First-principles data

single gallium atom on the (111) face of gold | r²SCAN+rVV10 (remark: this method missed its lab check on barriers; a lower route may have been missed) | activation barrier for atomic exchange between the adatom and the surface layer: 0.393 eV